{"formula": "4H-CSi", "sg": "P6_3mc, #186", "case": "boron-for-silicon substitution adjacent to a boron-for-carbon substitution, 4H polytype, 0 charge state, at the C site with 4 Si neighbors at 1.89 Å and the Si site with 4 C neighbors at 1.89–1.90 Å", "xc": "r2SCAN meta-GGA", "remark": "such values missed their lab check", "initial-state C 1s binding-energy shift from the perfect crystal (mean over 2 atoms 2.2 Å from the defect's centre, the lower in value of 2 sorts there) [eV]": 0.33, "initial-state C 1s binding-energy shift from the perfect crystal (one atom 2.2 Å from the defect's centre, the higher in value of 2 sorts there) [eV]": 0.40, "initial-state Si 2p binding-energy shift from the perfect crystal (mean over 3 atoms 2.5 Å from the defect's centre) [eV]": -0.58, "initial-state Si 2p binding-energy shift from the perfect crystal (one atom 2.9 Å from the defect's centre) [eV]": 0.22, "initial-state Si 2p binding-energy shift from the perfect crystal (one atom 3.1 Å from the defect's centre) [eV]": 0.03, "initial-state Si 2p binding-energy shift from the perfect crystal (mean over 2 atoms 3.6 Å from the defect's centre) [eV]": 0.01}
{"formula": "diamond (C)", "case": "magnesium substitutional adjacent to an arsenic substitutional, charge state +1", "xc": "r2SCAN meta-GGA", "remark": "such values missed their lab check; one k-point can split like atoms by about 0.3 eV", "initial-state C 1s binding-energy shift from the perfect crystal (mean over 3 atoms 1.8 Å from the defect's centre) [eV]": -0.24, "initial-state C 1s binding-energy shift from the perfect crystal (mean over 3 atoms 2.6 Å from the defect's centre, the 3rd highest in value of 3 sorts there) [eV]": 0.21, "initial-state C 1s binding-energy shift from the perfect crystal (mean over 2 atoms 2.6 Å from the defect's centre, the 2nd highest in value of 3 sorts there) [eV]": 0.61, "initial-state C 1s binding-energy shift from the perfect crystal (mean over 3 atoms 2.6 Å from the defect's centre, the highest in value of 3 sorts there) [eV]": 1.70, "initial-state C 1s binding-energy shift from the perfect crystal (mean over 3 atoms 3.0 Å from the defect's centre) [eV]": 1.52, "initial-state C 1s binding-energy shift from the perfect crystal (mean over 2 atoms 4.4 Å from the defect's centre) [eV]": 0.87}